Calculated properties

Task: estimate the r²SCAN+rVV10 result for C12H12HgN6O8 (P-1).
Answer: mean Bader basin volume (Hg) 19.7 Å³, mean Bader basin volume (C) 9.5 Å³, mean Bader basin volume (O) 15.4 Å³, mean Bader basin volume (N) 11.3 Å³ and mean Bader basin volume (H) 4.6 Å³

Task: estimate the r²SCAN+rVV10 result for rhombohedral Ga2Zn2SrBa2 (R-3m).
Answer: plasma frequency 2.26 eV, rms Fermi velocity 3.41 ×10⁵ m/s, resistivity times mean free path 36.1 ×10⁻¹⁶ Ω m², lowest plasma frequency 1.94 eV, highest plasma frequency 2.40 eV and resistivity times mean free path along best axis 32.5 ×10⁻¹⁶ Ω m²

Task: estimate the hybrid DFT (HSE06) result for C26H32N10NiS2 (P-1).
Answer: calculated band gap 4.95 eV

Task: estimate the DFT (r2SCAN) result for CaSc3Zn4 (P4/mmm).
Answer: permittivity at 633 nm (ε1) 0.66 and permittivity at 633 nm (ε2) 15